DFT results

Si₂Ge₃C in Imm2, No. 44, at 5 GPa; LDA; lowest zone-center optical phonon frequency (negative if imaginary) 91.49 1/cm
CdGaSn₂ in P4/mmm, No. 123; optPBE-vdW; C11 47.34 GPa; C12 42.58 GPa; C13 39.96 GPa; C33 42.48 GPa; C44 4.08 GPa
Sr3Bi2 in R-3; PBEsol; E_form -0.94 eV per atom
w-BN in P6₃mc, No. 186, +2.25% shear strain between [11-20] and [1-100]; PET-OMat-S (machine-learned potential); strain energy 3.538 meV atom⁻¹; shear stress 8.535 GPa